Ce5ThP6 (C2/m); DFT-r2SCAN; magnetic moment per atom: 0.40 μB per atom
BaLuGe4N7 (P63mc); DFT-r2SCAN; m* of holes parallel to the (001) plane: 7.8 mₑ; c-axis hole effective mass: 0.99 mₑ
Pd2CuSn (P4/mmm); DFT-r2SCAN; ratio of absorption cross-section to particle volume for a small sphere suspended in water at wavelengths of 400 to 700 nm: 21 μm²/μm³; ratio of absorption cross-section to particle volume for a small sphere suspended in water at wavelengths of 700 to 1350 nm: 5.8 μm²/μm³
C9H9N3O2 (P-1); DFT-HSE06; theoretical direct band gap: 2.33 eV; theoretical band-gap energy (incl. SOC): 2.30 eV
Ir3Sn7 (Im-3m); DFT-r2SCAN; distance between the nearest iridium and tin atoms: 2.76 angstrom
Y4MgAu (F-43m); DFT-r2SCAN; magnetization: 0.025 T; spin polarisation P(EF): 1 %
Y3SeBr4Cl3 (P3m1); DFT-HSE06; theoretical direct band gap: 4.23 eV; theoretical band-gap energy (incl. SOC): 4.14 eV
BaIrSi (P4/nmm), 193Ir Mössbauer spectroscopy; r2SCAN+rVV10; Ir Mössbauer isomer shift with respect to iridium metal: 0.02 mm/s